Calculated properties

Within a mean-field microkinetic model on optB88-vdW//rev-vdW-DF2 (worse than guessing on published processes), thermal ALD of Pt on Pt(111) with a Pt(CH3)3Cp half-cycle then an O2 half-cycle (doses: 10 Pa for 2 s then 100 Pa for 10 s, with 5 s purges) (remark: this model missed its lab check; the precursor already loosens a ligand as it lands; the model has no sink for the precursor's carbon, so any that stays limits growth; self-limited growth) is found to have a net growth per cycle of platinum at a deposition temperature of 300 °C of 3.1 atoms/nm² and a net growth per cycle of platinum at a deposition temperature of 400 °C of 2.4 atoms/nm².